Calculations on Mg₄La₄CdHg₃In₄ (P-43m) (same cell size and shape as Mg₄La₄Zn₃CdIn₄) with PBEsol (remark: doubtful: differences from other cells or methods may come from unequal k-meshes, smearings or other settings) yield a shear modulus (VRH average) of 17.97 GPa, a Hill-averaged Young's modulus of 49.57 GPa, a c11 of 84.06 GPa, a c12 of 60.88 GPa and a c44 of 24.10 GPa. With MACE-MPA-0 (machine-learned potential), we obtain for NiPtSi₄ (P2₁2₁2) a shear modulus (VRH average) of 52.46 GPa, a Hill-averaged Young's modulus of 140.5 GPa, a Poisson's ratio (Hill) of 0.339, a longitudinal sound velocity vl (polycrystalline) of 5.685 km/s, a S-wave velocity of the polycrystalline material of 2.805 km/s and a Debye temperature from elastic constants of 378.5 K. With MACE-MPA-0 (machine-learned potential), we obtain for Mn₂STe (I-42d) (remark: not the ground state) a shear modulus (VRH average) of 15.02 GPa, a Hill-averaged Young's modulus of 39.81 GPa, a c11 of 50.18 GPa, a c12 of 28.40 GPa, a c13 of 32.35 GPa and a c33 of 57.15 GPa. With SevenNet-0 (machine-learned potential), we obtain for Sc2OsAg (P4/mmm) a shear modulus (VRH average) of 21.30 GPa, a Hill-averaged Young's modulus of 59.79 GPa, a c11 of 150.4 GPa, a c12 of 87.17 GPa, a c13 of 86.47 GPa and a c33 of 118.9 GPa. Calculations on Ta₃TiW₂Pt₂ (I4mm) with EAM (force field) yield a shear modulus (VRH average) of 69.11 GPa, a Hill-averaged Young's modulus of 185.8 GPa, a c11 of 301.6 GPa, a c12 of 116.6 GPa, a c13 of 174.4 GPa and a c33 of 253.1 GPa. Calculations on Ti5Ru6Al (Immm) with MACE-MPA-0 (machine-learned potential) yield a shear modulus (VRH average) of 120.2 GPa, a Hill-averaged Young's modulus of 308.8 GPa, a Poisson's ratio (Hill) of 0.284, a longitudinal sound velocity vl (polycrystalline) of 6.896 km/s, a S-wave velocity of the polycrystalline material of 3.786 km/s and a Debye temperature from elastic constants of 516.5 K. Calculations on cubic perovskite TlNiF₃ (Pm-3m) with MACE-MPA-0 (machine-learned potential) (remark: not the ground state) yield a shear modulus (VRH average) of 32.92 GPa, a Hill-averaged Young's modulus of 85.71 GPa, a c11 of 111.2 GPa, a c12 of 52.36 GPa, a c44 of 35.48 GPa and a Poisson's ratio (Hill) of 0.301. Calculations on Sn₅Si₃ (P-4m2) with MACE-MPA-0 (machine-learned potential) yield a shear modulus (VRH average) of 16.13 GPa, a Hill-averaged Young's modulus of 43.94 GPa, a c11 of 72.65 GPa, a c12 of 35.19 GPa, a c13 of 47.22 GPa and a c33 of 76.40 GPa.